| Crystal | Symmetry | System | Theory | Theoretical band gap [eV] |
|---|---|---|---|---|
| Au3Ag8 | C2/m | (1 0 0) face, 4.4 Å thick layer | hybrid DFT (HSE06) | 0.00 |
| Pt2Ni3 | I4/mmm | - | HSEsol | 0.00 |